First-principles data

compound	space group	system	method	remark	result	experiment
Ta2O5	Cmmm, orthorhombic	+2.25% biaxial strain parallel to (001), zero out-of-plane strain	DFT (r2SCAN)	-	wavenumber of the lowest-lying optical phonon at the Brillouin zone centre (negative if imaginary) -90.66 cm^-1; average high-frequency dielectric constant 4.925; long-wavelength refractive index n_∞ averaged over polarisation directions 2.219	unstrained Ta2O5 (phase not stated): electronic permittivity 4.84 (from refractive index squared), refractive index 2.28 (at 400 nm)
MgIn3	Cmmm, orthorhombic	-	SevenNet-0 (machine-learned potential)	doubtful: it relaxed to a cell whose proportions differ from the given one's by over 8%	wavenumber of the lowest-lying optical phonon at the Brillouin zone centre (negative if imaginary) 28.29 cm^-1	-
LiInSe2	I4/mcm	-	PET-OMAD-S (machine-learned potential)	-	wavenumber of the lowest-lying optical phonon at the Brillouin zone centre (negative if imaginary) -134.2 cm^-1	-
BaS	P6_3/mmc, hexagonal	+2.4% axial strain in the [1-100] direction	PBE+D3	-	wavenumber of the lowest-lying optical phonon at the Brillouin zone centre (negative if imaginary) 46.62 cm^-1	-